Task: estimate the RPBE on r²SCAN geometries result for vacancy-assisted Ga migration in ZrSi2 (space group Cmcm, #63) (replacing Si, paired with a vacancy on the Si sublattice, axis lengths c < a < b, element-rich limits from the pure elements or spontaneous vacancy formation, ignoring other compounds) (remark: the same calculation in r2SCAN missed its lab check; diffusion in real samples may be far faster).
Answer: diffusion activation energy at the equilibrium vacancy concentration under Zr-rich conditions 1.22 eV and diffusion activation energy at the equilibrium vacancy concentration under Si-rich conditions 2.05 eV

Q: What does DFT-HSE06 give for a substitutional Hf impurity (Hf(C)) in diamond (C) (most stable geometry for each charge state)?
A: The minimum principal component of the elastic dipole tensor, charge state -1, Fermi level at the valence band maximum (positive for expansion) is 44.3 eV, the median eigenvalue of P_ij for q = -1 and E_F = E_v (positive = lattice expansion) is 44.3 eV and the highest elastic dipole principal value for the defect with charge -1, Fermi level at the top of the valence band (expansion positive) is 55.4 eV.